| Formula | Symmetry | System | Theory | B–Te distance to the 4 nearest Te neighbors [Å] | B–Te bond-stretching force constant (4 nearest Te neighbours) [eV/Å²] |
|---|---|---|---|---|---|
| ZnTe | F-43m | B on the Zn site, charge state +1 | HSE | 2.34 | 3.9 |